DFT results

1. N diffusion along the coincidence-site-lattice interface between Ru(0001) and Ti-terminated TiN(111), 16:13 supercell match, relative rotation 13.9°, with the strain (0.3% and 0.3%) applied to TiN: DFT-r2SCAN (remark: this method missed its lab check; an idealized interface) activation energy for migration of interstitial N along [2-1-10] 2.56 eV, activation energy for migration of interstitial N along [01-10] 2.56 eV